Computed values

O vacancy with 2 N in place of 2 O beside it near the interface of amorphous Al2O3 on bixbyite In2O3(001), 0.0 Å into the bixbyite In2O3 from interface 1 | HSE (remark: one site in one model; shallow levels aren't counted; includes a wider rearrangement of the stack) | stable charge across the gap of bixbyite In2O3 4 e